[PET-OMat-S (machine-learned potential)] Mg10ZnPb (P-62m): shear modulus (Hill average) = 11.92 GPa, Young's modulus (Hill average) = 32.03 GPa, elastic constant C11 = 52.48 GPa, elastic constant C12 = 28.44 GPa, elastic constant C13 = 23.68 GPa, elastic constant C33 = 51.25 GPa